{"compound": "In₃Te", "space_group": "P4/mmm, no. 123", "method": "r2SCAN+SOC", "remark": "doubtful", "D(E) averaged from about 0.2 eV below to about 0.2 eV above E_F [states/eV per atom]": 0.261}
{"compound": "Ti₃WAl₂C₂(112̄0) surface", "space_group": "P3m1, no. 156", "system": "6.0 Å thick film", "method": "HSE03", "D(E) averaged from about 0.2 eV below to about 0.2 eV above E_F [states/eV per atom]": 0.442}
{"compound": "ScZrRuGa", "space_group": "P4mm", "method": "OFR2", "D(E) averaged from about 0.2 eV below to about 0.2 eV above E_F [states/eV per atom]": 0.329, "avg. Fermi velocity v_F [10⁵ m/s]": 3.318}
{"compound": "Pt₃Ag₂(0001) surface", "space_group": "R3̄m, no. 166", "system": "11.7 Å thick film", "method": "TM", "D(E) averaged from about 0.2 eV below to about 0.2 eV above E_F [states/eV per atom]": 0.517}
{"compound": "BaSrPdAg", "space_group": "F4̄3m, no. 216", "method": "DFT-PBEsol", "D(E) averaged from about 0.2 eV below to about 0.2 eV above E_F [states/eV per atom]": 0.553, "avg. Fermi velocity v_F [10⁵ m/s]": 5.439, "G_VRH [GPa]": 15.10, "aggregate Young's modulus Y (VRH) [GPa]": 39.86, "C11 [GPa]": 58.68, "C12 [GPa]": 25.91}
{"compound": "Ti₂Rh₃(001) surface", "space_group": "I4/mmm, no. 139", "system": "7.5 Å thick film", "method": "DFT-PBEsol", "D(E) averaged from about 0.2 eV below to about 0.2 eV above E_F [states/eV per atom]": 0.977}
{"compound": "CrIr₄", "system": "(110) thin film, slab thickness ca. 8 Å, Miller indices {210} in the underlying cubic lattice, Au substitution at the outermost Ir positions", "method": "hybrid DFT (HSE06)", "D(E) averaged from about 0.2 eV below to about 0.2 eV above E_F [states/eV per atom]": 0.492, "spin polarisation near the Fermi level [%]": 26.35, "largest atomic spin magnetic moment [μB]": 3.249}
{"compound": "Ca3La4", "space_group": "I4/mmm", "system": "(101) surface, 11.1 Å film", "method": "DFT (r2SCAN)", "D(E) averaged from about 0.2 eV below to about 0.2 eV above E_F [states/eV per atom]": 1.342}
{"compound": "CeIr₂Sn₂(100) surface", "space_group": "P4/nmm, no. 129", "system": "8.8 Å thick film", "method": "DFT (r2SCAN)", "D(E) averaged from about 0.2 eV below to about 0.2 eV above E_F [states/eV per atom]": 0.891, "largest atomic spin magnetic moment [μB]": 0.020}
{"compound": "Ti₂NiAs(010) surface", "space_group": "P2₁/m, no. 11", "system": "7.1 Å thick film", "method": "hybrid DFT (HSE06)", "D(E) averaged from about 0.2 eV below to about 0.2 eV above E_F [states/eV per atom]": 0.585}
{"compound": "HfZrCoSi₂(010) surface", "space_group": "C2/m, no. 12", "system": "5.8 Å thick film", "method": "DFT (r2SCAN)", "D(E) averaged from about 0.2 eV below to about 0.2 eV above E_F [states/eV per atom]": 0.865}
{"compound": "IrPt₂(101̄0) surface", "space_group": "P3̄m1, no. 164", "system": "12.0 Å thick film", "method": "DFT-PBEsol", "D(E) averaged from about 0.2 eV below to about 0.2 eV above E_F [states/eV per atom]": 1.540}
{"compound": "arsenic", "space_group": "P3̄m1, no. 164", "method": "r2SCAN+D4", "D(E) averaged from about 0.2 eV below to about 0.2 eV above E_F [states/eV per atom]": 0.103}
{"compound": "MgLaSn(100) surface", "space_group": "I4/mmm, no. 139", "system": "4.5 Å thick film", "method": "SOGGA", "D(E) averaged from about 0.2 eV below to about 0.2 eV above E_F [states/eV per atom]": 0.789}
{"compound": "YPt₂Sn", "system": "(101̄0) thin film, approx. thickness 12 Å, Pd instead of the outermost Pt", "method": "DFT (r2SCAN)", "D(E) averaged from about 0.2 eV below to about 0.2 eV above E_F [states/eV per atom]": 0.360}
{"compound": "Rh3Sn", "space_group": "P63/mmc", "system": "(10-10) surface, 4.8 Å film", "method": "r2SCAN+SOC", "D(E) averaged from about 0.2 eV below to about 0.2 eV above E_F [states/eV per atom]": 1.115}
{"compound": "MnPt₂Al₄(0001) surface", "space_group": "R3̄m, no. 166", "system": "13.5 Å thick film", "method": "DFT (r2SCAN)", "D(E) averaged from about 0.2 eV below to about 0.2 eV above E_F [states/eV per atom]": 0.268, "spin polarisation near the Fermi level [%]": 39.15, "largest atomic spin magnetic moment [μB]": 3.638}
{"compound": "Y3GeTe2", "space_group": "Immm", "system": "(100) surface, 4.2 Å film", "method": "DFT-PBEsol", "D(E) averaged from about 0.2 eV below to about 0.2 eV above E_F [states/eV per atom]": 0.601}
{"compound": "Ti₄NiGe₃(101) surface", "space_group": "I4/mcm, no. 140", "system": "11.0 Å thick film", "method": "HISS", "D(E) averaged from about 0.2 eV below to about 0.2 eV above E_F [states/eV per atom]": 0.240, "spin polarisation near the Fermi level [%]": 28.00, "largest atomic spin magnetic moment [μB]": 1.375}
{"compound": "InAlBSb3", "space_group": "Imm2", "system": "(010) surface, 8.3 Å film", "method": "v2-sregTM", "D(E) averaged from about 0.2 eV below to about 0.2 eV above E_F [states/eV per atom]": 0.140}
{"compound": "La2RhSe", "space_group": "R-3m", "system": "(11-20) surface, 8.2 Å film", "method": "HSEsol+SOC", "D(E) averaged from about 0.2 eV below to about 0.2 eV above E_F [states/eV per atom]": 0.546}
{"compound": "Sc₃Rh₂", "system": "(0001) thin film, approx. thickness 11 Å, Zr instead of the outermost Sc", "method": "MS1", "D(E) averaged from about 0.2 eV below to about 0.2 eV above E_F [states/eV per atom]": 0.715}
{"compound": "BaCu₂Si(112̄0) surface", "space_group": "P6₃/mmc, no. 194", "system": "10.3 Å thick film", "method": "HSE12s", "remark": "doubtful", "D(E) averaged from about 0.2 eV below to about 0.2 eV above E_F [states/eV per atom]": 0.217}
{"compound": "YScIr(001) surface", "space_group": "Pnma, no. 62", "system": "8.6 Å thick film", "method": "hybrid DFT (HSE06)", "D(E) averaged from about 0.2 eV below to about 0.2 eV above E_F [states/eV per atom]": 0.749}
{"compound": "Au₄Cu₂Zn₃(001) surface", "space_group": "C2/m, no. 12", "system": "17.7 Å thick film", "method": "hybrid DFT (HSE06)", "D(E) averaged from about 0.2 eV below to about 0.2 eV above E_F [states/eV per atom]": 0.230}
{"compound": "Y2NiN2", "space_group": "I4/mmm", "system": "(110) surface, 9.7 Å film", "method": "DFT (r2SCAN)", "D(E) averaged from about 0.2 eV below to about 0.2 eV above E_F [states/eV per atom]": 0.126}
{"compound": "RuRh₄Al₅(110) surface", "space_group": "P4/mmm, no. 123", "system": "6.3 Å thick film", "method": "DFT-PBEsol", "D(E) averaged from about 0.2 eV below to about 0.2 eV above E_F [states/eV per atom]": 0.567}
{"compound": "Hf2Zr2CN", "space_group": "Cmmm", "system": "(100) surface, 3.8 Å film", "method": "DFT-PBEsol", "D(E) averaged from about 0.2 eV below to about 0.2 eV above E_F [states/eV per atom]": 0.996}
{"compound": "nickel(II) telluride(100) surface", "space_group": "I4/m, no. 87", "system": "13.6 Å thick film", "method": "mBEEF", "D(E) averaged from about 0.2 eV below to about 0.2 eV above E_F [states/eV per atom]": 0.500}
{"compound": "Ni₃GeSi₂", "system": "(001) thin film, ~8 Å slab cut parallel to {101} of the tetragonal parent structure, with Pt occupying the outermost Ni sites", "method": "optB88-vdW", "D(E) averaged from about 0.2 eV below to about 0.2 eV above E_F [states/eV per atom]": 0.486}
{"compound": "TaNb2", "space_group": "I4/mmm", "system": "(001) surface, 19.7 Å film", "method": "r2SCAN+SOC", "D(E) averaged from about 0.2 eV below to about 0.2 eV above E_F [states/eV per atom]": 1.185}
{"compound": "MgPdGa", "space_group": "P-62m", "system": "(10-10) surface, 8.5 Å film", "method": "r2SCAN+SOC", "D(E) averaged from about 0.2 eV below to about 0.2 eV above E_F [states/eV per atom]": 0.364}